First-principles data

compound & system & functional & remark & (+5/+4) charge transition level above the a-InGaZnO4 VBM [eV] \\
\hline
V_O with added N near the a-SiO2/a-InGaZnO4 interface & d_int = 0.8 Å (in a-InGaZnO4, from interface #1) & HSE06 & one site in one model; one charge is only metastable; the glass itself may hold the carrier; includes a wider rearrangement of the stack; an unsure charge correction; this method missed its lab check & 3.00 \\